Computed values

According to r²SCAN, CaMn₂Ge₂H(112) surface (space group P4/mmm, No. 123) has a surface formation energy of 1.11 J/m².
According to r²SCAN, MnO2 (space group Pbcn) has a calculated band gap E_g of 0.89 eV. In the lab, MnO2 (β, P42/mnm) shows a band gap of 0.26 eV.
At the r²SCAN level, LaNiMn₂N₃ (space group Immm, No. 71) shows a theoretical density of 6.98 g/cc, a ΔE vs. competing phases of 52 meV per atom, a cohesive energy of 4.97 eV/atom and a density of states at the Fermi level of 0.22 per eV per atom.
At the r2SCAN+rVV10 level, MnAlSiPS₃ (space group P3m1, No. 156) shows a m_net per magnetic atom (spins free to rotate) of 0.00 μ_B.
According to r²SCAN, ScMn₃Si (space group Pm, No. 6) has an E_f of -0.37 eV/atom.
At the GGA-PBEsol level, CoPd₃S(101̄0) surface (space group R3̄c, No. 167) shows a surface formation energy of 1.27 J/m².
At the the RPA on formation and cohesion (on r2SCAN's orbitals) level, rutile magnesium fluoride (space group P4₂/mnm, No. 136) shows an E_f (RPA) of -3.82 eV/atom and a cohesive energy E_coh from ACFDT-RPA of 4.76 eV/atom. In experiments on MgF2 (P42/mnm), the formation enthalpy is -1124.2 kJ/mol (sellaite, 298 K) and the cohesive energy is 5.08 eV per atom.
According to HSE06+D3, Sr4PbTe4Se (space group R3m) has a cell volume per atom of 33.6 A^3/atom.